Calculated properties

PbBiPO6 [P312] was studied in SevenNet-0 (machine-learned potential), where its ΔEf equals -1.31 eV atom⁻¹.
tetragonal Cd₄SSe₂Te [P4̄m2] was studied in LDA, where its theoretical smallest valence-to-conduction band gap at the same k-point equals 0.275 eV.
Within evGW0@r2SCAN, LaYIn2O6 [P4/mmm] is found to have a theoretical smallest valence-to-conduction band gap at the same k-point of 4.409 eV.
ScNbMnFe [P42/mmc] (+1.5% biaxial strain in the (001) plane) was studied in PET-OMat-S (machine-learned potential), where its cell volume per atom equals 15.0 Å³/atom.
Within v2-sregTM, cubic YRh₃B [Pm3̄m] (on the lattice of ScRh3B) is found to have an electronic DOS in a window of about ±0.2 eV centered on the Fermi energy of 0.646 states/eV per atom.
Within MS0, K2NiF4-type Ca₂GeO₄ [I4/mmm] is found to have a ΔEf of -2.65 eV atom⁻¹.
trigonal TaNbInSi [P3̄m1] was studied in PBEsol, where its cell volume per atom equals 18.8 Å³/atom.
Within r2SCAN+D3(BJ), 2H-SnS2 [P-3m1] (+1.2% shear strain between [1-100] and [11-20]) is found to have a strain energy Es of 0.522 meV per atom and a shear stress σs of 0.602 GPa.
Within mBJ, In5Ga3N8 [C222] is found to have an optical absorption threshold at 10 per micron of 3.693 eV, a R at 589 nm of 22.00 %, a real refractive index (589 nm) of 2.766, a 589 nm extinction coefficient of 0.038, a real refractive index (193 nm) of 2.796 and a 193 nm extinction coefficient of 2.092.
tetragonal Fe₃SnCd₂ [P4/mmm] was studied in LDA (remark: doubtful: it relaxed to a cell whose proportions differ from the given one's by over 8%), where its C44 equals 98.56 GPa, its largest local magnetic moment (spin contribution) equals 2.406 Bohr magnetons, its MAE per atom (> 0 for easy axis) equals 0.106 meV per atom, its Ku equals 1.179 MJ/m³ and its orbital moment m_orb of the most strongly magnetic element equals 0.087 Bohr magnetons.
Within r2SCAN, cubic Zr₄Au₄AlGa₃ [P4̄3m] (remark: doubtful: two programs disagree under PBEsol) is found to have a real refractive index (193 nm) of 1.599.
hexagonal Hf₆Sb₂As [P6̄2m] was studied in HSE06, where its ΔEf equals -0.66 eV atom⁻¹.
Pd3Sn [Fm-3m] was studied in r2SCAN, where its ΔEf equals -0.45 eV atom⁻¹.
cubic BaSrNiSbO₆ [F4̄3m] (-1% biaxial strain in the (001) plane) was studied in BLYP, where its theoretical bandgap equals 0.00 eV.
Within r2SCAN, orthorhombic Fe₂CoCuB₄ [Imm2] is found to have an electronic DOS in a window of about ±0.2 eV centered on the Fermi energy of 0.414 states/eV per atom, a spin polarisation in the vicinity of the Fermi level of -21.17 % and a largest local magnetic moment (spin contribution) of 1.242 Bohr magnetons.
trigonal Cd₆S₂SeTe₃ [P3m1] (+1% uniaxial strain along [0001]) was studied in HSE06, where its cell volume per atom equals 31.0 Å³/atom.
tetragonal ZrHfSi [I4/mmm] (on the lattice of ZrTiSi) was studied in r2SCAN, where its bulk modulus K equals 184 GPa.
AuSn2Te3 [Immm] was studied in PBEsol, where its cell volume per atom equals 27.5 Å³/atom.
Li3TaO4 [Pmn21] (at 2.5 GPa) was studied in r2SCAN, where its directionally averaged hole effective mass (harmonic mean) equals 2.141 m_0.
Within r2SCAN, orthorhombic Zr₃MoRu₂Si₃ [Amm2] (-1.5% uniaxial strain along [001]) is found to have a cell volume per atom of 16.0 Å³/atom.
tetragonal HfTaZr [P4/nmm] was studied in RPA@r2SCAN (remark: doubtful: it includes the strain energy of another functional's geometry), where its ΔEf equals 0.18 eV atom⁻¹.
monoclinic As₂SO₂ [C2] (+4.5% biaxial strain in the (001) plane) was studied in HSE06+D3, where its cell volume per atom equals 21.9 Å³/atom.
Within PBEsol, tetragonal Ag₂AlBSe₄ [I4̄] is found to have a ΔEf of -0.31 eV atom⁻¹.
C7H5AtO2 [P21] was studied in MS-PBEl (remark: doubtful: it includes the strain energy of another functional's geometry), where its ΔEf equals -0.18 eV atom⁻¹.
tetragonal FeAgO₄ [I4̄] (+0.8% biaxial strain in the (100) plane) was studied in HSE06 (remark: doubtful), where its theoretical bandgap equals 0.64 eV.
Within PBEsol, CsCuF6 [R-3] is found to have a cell volume per atom of 16.1 Å³/atom.
Sc8Fe3RuPd4 [I4/mmm] (+0.5% uniaxial strain along [001]) was studied in PBEsol, where its electronic DOS in a window of about ±0.4 eV centered on the Fermi energy equals 0.473 states/eV per atom, its strain energy Es equals 0.221 meV per atom and its stress along the uniaxial loading direction (positive for tension) equals 0.828 GPa.
Within PBEsol, orthorhombic WMoRuCo₅ [Amm2] is found to have a cell volume per atom of 11.6 Å³/atom.
rhombohedral SrPdSb₂O₆ [R3] was studied in r2SCAN (remark: doubtful: two programs disagree under PBEsol), where its electron effective mass m* equals 1.14 m_0.
SbGaO2S [P4mm] was studied in r2SCAN, where its electron effective mass m* equals 0.33 m_0.
trigonal CaCu₂Se₂ [P3̄m1] was studied in r2SCAN, where its electron effective mass m* equals 0.15 m_0.
Within PBEsol, orthorhombic Ag₅Al₆ [Immm] (on the lattice of Ir5Al6) is found to have a bulk modulus K of 204 GPa.